Simulation summary

r2SCAN gives the defect pair of manganese and off-center fluorine, each replacing one cobalt atom, in cubic cobalt (Fm3̄m) (supercell size: 108 sites) a distance between the manganese and fluorine atoms in the most energetically favorable arrangement found of 2.05 Å.